Simulation summary

Mo2O14Tc3Th [R-3m] was studied in r2SCAN+U, where its maximum atomic magnetic moment μ_max equals 1.48 Bohr magnetons, its saturation magnetization equals 0.00 T and its energy of the lowest non-ferromagnetic order relative to the ferromagnetic state equals -156 meV per magnetic atom.

Within DFT-r2SCAN, Fe3Sc2Si3 [Cmmm] (remark: the magnetic order is undecided) is found to have a maximum atomic magnetic moment μ_max of 2.52 Bohr magnetons, a saturation magnetization of 0.00 T, a Fermi-level spin polarization magnitude of 0.00 % and an energy of the lowest non-ferromagnetic order relative to the ferromagnetic state of -3 meV per magnetic atom.

BCr4 [P4/mcc] was studied in DFT-r2SCAN, where its maximum atomic magnetic moment μ_max equals 2.56 Bohr magnetons, its saturation magnetization equals 0.00 T, its Fermi-level spin polarization magnitude equals 0.00 % and its energy of the lowest non-ferromagnetic order relative to the ferromagnetic state equals -31 meV per magnetic atom.

MoN5Zr3 [P2_1/m] was studied in DFT-HSE06, where its maximum atomic magnetic moment μ_max equals 1.08 Bohr magnetons and its saturation magnetization equals 0.00 T.

Within DFT-r2SCAN, L10 CrPt [P4/mmm] is found to have a maximum atomic magnetic moment μ_max of 3.06 Bohr magnetons, a saturation magnetization of 0.00 T, a Fermi-level spin polarization magnitude of 0.00 % and an energy of the lowest non-ferromagnetic order relative to the ferromagnetic state of -429 meV per magnetic atom. When CrPt (CuAuI type, P4/mmm) is measured, the ordered moment is 2.24 μB (for Cr, 300 K, atomically ordered).

CoGaMn2Sc2 [C2/m] was studied in DFT-r2SCAN, where its maximum atomic magnetic moment μ_max equals 3.38 Bohr magnetons, its saturation magnetization equals 0.78 T, its Fermi-level spin polarization magnitude equals 3 % and its energy of the lowest non-ferromagnetic order relative to the ferromagnetic state equals 31 meV per magnetic atom.

Within DFT-r2SCAN, L12 Fe3Pd is found to have a maximum atomic magnetic moment μ_max of 3.09 Bohr magnetons, a saturation magnetization of 2.06 T, a Fermi-level spin polarization magnitude of 70 % and an energy of the lowest non-ferromagnetic order relative to the ferromagnetic state of 126 meV per magnetic atom.

ordered CrSeI0.5Br0.5 [Pm] was studied in r2SCAN+rVV10 (remark: the magnetic order is undecided), where its maximum atomic magnetic moment μ_max equals 2.97 Bohr magnetons, its saturation magnetization equals 0.47 T and its energy of the lowest non-ferromagnetic order relative to the ferromagnetic state equals 1 meV per magnetic atom.

LiMnOs3 [P-3m1] was studied in DFT-r2SCAN, where its maximum atomic magnetic moment μ_max equals 3.32 Bohr magnetons, its saturation magnetization equals 0.00 T, its Fermi-level spin polarization magnitude equals 0.00 % and its energy of the lowest non-ferromagnetic order relative to the ferromagnetic state equals -187 meV per magnetic atom.

HfVZn2 [Fm-3m] was studied in DFT-r2SCAN, where its maximum atomic magnetic moment μ_max equals 2.20 Bohr magnetons, its saturation magnetization equals 0.00 T, its Fermi-level spin polarization magnitude equals 0.00 % and its energy of the lowest non-ferromagnetic order relative to the ferromagnetic state equals -56 meV per magnetic atom.

Within DFT-r2SCAN, Li7N3Ni2 [P-3m1] is found to have a maximum atomic magnetic moment μ_max of 0.67 Bohr magnetons, a saturation magnetization of 0.00 T and an energy of the lowest non-ferromagnetic order relative to the ferromagnetic state of -29 meV per magnetic atom.

Within r2SCAN+rVV10, CuNiCoSnS4 [P1] is found to have a maximum atomic magnetic moment μ_max of 2.16 Bohr magnetons, a saturation magnetization of 0.00 T and an energy of the lowest non-ferromagnetic order relative to the ferromagnetic state of -15 meV per magnetic atom.

Within r2SCAN+U, CoFe3V2O10 [P21/c] is found to have a maximum atomic magnetic moment μ_max of 3.80 Bohr magnetons, a saturation magnetization of 0.00 T and an energy of the lowest non-ferromagnetic order relative to the ferromagnetic state of -78 meV per magnetic atom.

CuF8Ta [P2_12_12] was studied in r2SCAN+rVV10, where its maximum atomic magnetic moment μ_max equals 1.16 Bohr magnetons, its saturation magnetization equals 0.00 T and its energy of the lowest non-ferromagnetic order relative to the ferromagnetic state equals -114 meV per magnetic atom.

Within DFT-r2SCAN, Gd2O5Sr2 [R3m] is found to have a maximum atomic magnetic moment μ_max of 6.88 Bohr magnetons, a saturation magnetization of 0.00 T and an energy of the lowest non-ferromagnetic order relative to the ferromagnetic state of -2 meV per magnetic atom.

Within r2SCAN+U, CoMn2O5 [Cmcm] is found to have a maximum atomic magnetic moment μ_max of 3.00 Bohr magnetons, a saturation magnetization of 0.00 T, a Fermi-level spin polarization magnitude of 0.00 % and an energy of the lowest non-ferromagnetic order relative to the ferromagnetic state of -50 meV per magnetic atom.